Calculated properties

When SnCd3Te4 in R-3m, #166 is calculated with r²SCAN, the energy of formation is -0.38 eV per atom.

When MoKCs2I6 in Fm-3m, #225 is calculated with AM05, the energy of formation is -1.01 eV per atom.

We ran r²SCAN on Au2Cu3In in P-62m and found that its energy of formation is 0.00 eV per atom.

We ran r²SCAN+SOC on CdPt3 in Cmmm, #65 and found that its energy of formation is -0.21 eV per atom.

When Ti3Hf in Cmcm, #63 is calculated with PET-OMat-S (machine-learned potential), the energy of formation is 0.04 eV per atom.

When ReTi2 in P-3m1, #164 is calculated with r²SCAN, the energy of formation is -0.35 eV per atom.

We ran PET-MAD-S 1.6+D3(BJ) (machine-learned potential) on GaAlTe2 in Cm, #8 and found that its energy of formation is -0.45 eV per atom.

We ran r²SCAN+SOC on Mg4IrCu in I422 and found that its energy of formation is -0.27 eV per atom.

When SrBaSe2O8 in R-3, #148 is calculated with r²SCAN+D3(BJ), the energy of formation is -1.85 eV per atom.

When Au2CdSiSe2Te2 in C2 is calculated with PET-OMAD-S+D3(BJ) (machine-learned potential), the energy of formation is -0.04 eV per atom.

We ran PBEsol+D3(BJ) on Ca6MgCd3In2 in I4mm (remark: doubtful: it includes the strain energy of another functional's geometry) and found that its energy of formation is -0.37 eV per atom.

We ran PBEsol on Sr3Ca2ZnN3Cl3 in Cm and found that its energy of formation is -1.40 eV per atom.

We ran LDA on In2Al2AsP3 in P-4m2 and found that its energy of formation is -0.37 eV per atom.

When AuSr2P in Fm-3m, #225 is calculated with PBEsol, the energy of formation is -0.89 eV per atom.

When InIr2Ti in I4/mmm, #139 is calculated with BLYP, the energy of formation is -0.53 eV per atom.

We ran PET-MAD-S 1.6 (machine-learned potential) on Sr2Sn in Fm-3m and found that its energy of formation is -0.73 eV per atom.